First-principles data

[r²SCAN+U] BaV4O9 (P2/c): B/G = 1.70, vl = 5.77 km s⁻¹, S-wave velocity VS = 3.31 km s⁻¹, mean sound speed = 3.68 km s⁻¹, Debye temperature θD = 478 K, theoretical minimum κL = 1.3 W m⁻¹ K⁻¹
[DFT-r2SCAN] AlPaVO6 (#149): energy above the convex hull = 26 meV per atom, cohesive energy = 6.79 eV per atom, density ρ = 6.67 g/cm^3, formation energy with SOC = -3.281 eV per atom
[r²SCAN+rVV10] FrEuBi (#129): main component Vzz of the EFG tensor at Fr = 0.66 ×10²¹ V/m², quadrupole asymmetry parameter for francium = 0.84, main component Vzz of the EFG tensor at Eu = 6.27 ×10²¹ V/m², quadrupole asymmetry parameter for europium = 0.08, magnitude of the Eu quadrupole coupling constant = 137 MHz, highest NQR transition frequency for Eu = 41.0 MHz
[r²SCAN+U+rVV10] Cs3KMn2Cl8 (P-3m1): ⟨q_Bader⟩(Cs) = 0.89 e, ⟨q_Bader⟩(K) = 0.84 e, ⟨q_Bader⟩(Mn) = 1.40 e, ⟨q_Bader⟩(Cl) = -0.79 e
[DFT-r2SCAN] La2Co4Ge3Sb (#99): average Bader volume per La atom = 21.4 Å3, average Bader volume per Co atom = 14.3 Å3, average Bader volume per Ge atom = 19.0 Å3, average Bader volume per Sb atom = 25.0 Å3
[DFT-r2SCAN] Mg3TaIr4 (P4/mmm): absorptive part ε2 of the interband dielectric function averaged from 800 to 2500 nm = 19
[DFT-r2SCAN] Nb6Ru2Al (#12): width of the photon-energy range with hyperbolic dispersion = 0.00 eV, absorptive part ε2 of the interband dielectric function averaged from 800 to 2500 nm = 60
[DFT-r2SCAN] La2Co2SiC (Immm) (remark: metallic, and in good metals electrons carry most of the heat): B/G = 2.93, vl = 4.69 km s⁻¹, S-wave velocity VS = 2.27 km s⁻¹, mean sound speed = 2.55 km s⁻¹, Debye temperature θD = 288 K, theoretical minimum κL = 0.74 W m⁻¹ K⁻¹
[DFT-r2SCAN] Al2GeO (I-42d): formation energy per atom = -1.00 eV per atom
[DFT-r2SCAN] Sc2TaRh5B2 (#127): intensity reflection coefficient at 450 nm = 49 %, intensity reflection coefficient at 550 nm = 47 %, intensity reflection coefficient at 633 nm = 47 %, intensity reflection coefficient at 650 nm = 47 %
[DFT-r2SCAN] Zr2Pd9Zn (#123): interband ε2 at 3 eV = 18, interband ε2 at 5 eV = 8.0
[DFT-r2SCAN] Sc2Ni3Ru (#194): interband ε2 at 0.5 eV = 77, interband ε2 at 0.75 eV = 70, interband ε2 at 1 eV = 46, interband ε2 at 1.25 eV = 35, interband ε2 at 1.5 eV = 32, interband ε2 at 2 eV = 29
[r²SCAN+U shifted to the HSE06 gap] ScZrV2O6 (P1): index of refraction at 589 nm for light polarized 3° from the c-axis = 1.19, principal refractive index at 589 nm approximately along b* = 2.19, refractive index at 589 nm in a direction 6° from the a axis = 3.59
[r²SCAN+rVV10] C12H12Cl4N2O2Pu (#2): B/G = 2.36, vl = 3.40 km s⁻¹, S-wave velocity VS = 1.77 km s⁻¹, mean sound speed = 1.98 km s⁻¹, Debye temperature θD = 256 K, theoretical minimum κL = 0.73 W m⁻¹ K⁻¹
[DFT-r2SCAN] Mg3InGa (P21/m): indium 5s occupation number per atom = 1.5, EF-referenced center of mass of the occupied In 5s partial DOS = -5.60 eV, indium 5p occupation number per atom = 3.0, EF-referenced center of mass of the occupied In 5p partial DOS = -3.01 eV, gallium 4s occupation number per atom = 1.6, EF-referenced center of mass of the occupied Ga 4s partial DOS = -5.81 eV
[DFT-r2SCAN] Pt6Cu2In (#136): interband ε2 at 0.5 eV = 130, interband ε2 at 0.75 eV = 104, interband ε2 at 1 eV = 67, interband ε2 at 1.25 eV = 48, interband ε2 at 1.5 eV = 37, interband ε2 at 2 eV = 23